Computed values

crystal, space group, case, functional, result
Mg-Sc-Ag compound MgScAg2, P4/mmm, in the MgYAg2 lattice, r2SCAN, compression modulus 44 GPa
C4H12CuN2O4, P21/c, -, optB86b-vdW+U, net magnetization 0.04 μ_B/atom